Calculated properties

- AuGeSiP$_{3}$ in Cm: r²SCAN elastic constant (C44) 52.5 GPa, elastic constant (C55) 55.5 GPa, elastic constant (C66) 31.1 GPa, elastic constant (C15) 4.1 GPa, elastic constant (C25) -13.1 GPa, elastic constant (C35) 16.8 GPa
- C$_{14}$H$_{14}$CdCl$_{2}$N$_{2}$O$_{4}$ in P-1: r²SCAN+rVV10 elastic constant (C44) 20.1 GPa, elastic constant (C55) 6.6 GPa, elastic constant (C66) 3.5 GPa, elastic constant (C14) -4.2 GPa, elastic constant (C15) -2.6 GPa, elastic constant (C16) 1.9 GPa